monoclinic Si₅Ge₃Sn₂ in Cm, -0.75% uniaxial strain along [001] / r2SCAN meta-GGA / distance from tin to the furthest atom in its first coordination sphere: 2.636 Å / mean transverse strain ε_trans: 0.129 %
monoclinic HfSnPt₂Se₈ in P2/m, -0.75% biaxial strain in the (001) plane / r2SCAN+rVV10 / distance from tin to the furthest atom in its first coordination sphere: 2.691 Å / ε_zz (z normal to the (001) plane): 0.888 %
monoclinic SnGe₃Se₃Te in Pm, +1.2% biaxial strain in the (001) plane / r2SCAN+rVV10 / distance from tin to the furthest atom in its first coordination sphere: 2.911 Å / ε_zz (z normal to the (001) plane): -0.657 %
monoclinic PbSnO₃ in C2/m, -0.75% biaxial strain in the (001) plane / r2SCAN+rVV10 / distance from tin to the furthest atom in its first coordination sphere: 2.161 Å / ε_zz (z normal to the (001) plane): 0.563 %
Cd2Pb3Sn3S8 in Pmm2, +0.5% uniaxial strain along [100] / r2SCAN meta-GGA / distance from tin to the furthest atom in its first coordination sphere: 3.182 Å / mean transverse strain ε_trans: -0.160 %
alpha-PbO2-type SnO2 in Pbcn, -1.5% biaxial strain in the (100) plane / r2SCAN meta-GGA / distance from tin to the furthest atom in its first coordination sphere: 2.109 Å / ε_zz (z normal to the (100) plane): 1.756 %
CdZnSnO4 in Pmma, -1% uniaxial strain along [001] / r2SCAN meta-GGA / distance from tin to the furthest atom in its first coordination sphere: 2.145 Å / mean transverse strain ε_trans: 0.352 %
orthorhombic AgSn₂Se₃ in Immm / r2SCAN meta-GGA / distance from tin to the furthest atom in its first coordination sphere: 2.920 Å
Co3Cu3Sn2 in Pmmm, +1% uniaxial strain along [010] / GGA-PBEsol / distance from tin to the furthest atom in its first coordination sphere: 2.679 Å / mean transverse strain ε_trans: -0.352 %
orthorhombic Ga₄SnSb₂Te in Fmm2 / r2SCAN meta-GGA / distance from tin to the furthest atom in its first coordination sphere: 2.608 Å
Mo2NbSnS8 in Amm2, -2.4% uniaxial strain along [001] / r2SCAN+D3(BJ) / distance from tin to the furthest atom in its first coordination sphere: 2.592 Å / mean transverse strain ε_trans: 0.681 %
monoclinic SnGeSe₂ in C2/m, -1% uniaxial strain along [0001] / r2SCAN meta-GGA / distance from tin to the furthest atom in its first coordination sphere: 2.974 Å / mean transverse strain ε_trans: 0.325 %
orthorhombic Pb₂SnS₃ in Amm2, -1.5% uniaxial strain along [001] / r2SCAN+rVV10 / distance from tin to the furthest atom in its first coordination sphere: 2.523 Å / mean transverse strain ε_trans: 0.159 %
monoclinic Cu₄ZnCdSn₂S₈ in C2, +1% biaxial strain in the (001) plane / HSE06 hybrid DFT / distance from tin to the furthest atom in its first coordination sphere: 2.444 Å / ε_zz (z normal to the (001) plane): -0.749 %
monoclinic SnGeSi₄N₈ in Pm, -1% uniaxial strain along [100] / r2SCAN meta-GGA / distance from tin to the furthest atom in its first coordination sphere: 2.018 Å
orthorhombic PbSnS₂ in Amm2, -1% biaxial strain in the (001) plane / r2SCAN+rVV10 / distance from tin to the furthest atom in its first coordination sphere: 2.526 Å / ε_zz (z normal to the (001) plane): 0.482 %